- cubic aluminum (space group #225), brittle cleavage along a (111) sheet of Li solutes occupying Al lattice sites, Li areal density 3.63 nm⁻², i.e. 1 per 4 in-plane primitive cells, uncharged cell, interlayer spacing 2.30 Å at the cut: r²SCAN (remark: not checked against measurements) relaxed work of separation (both faces together) 1.739 J/m²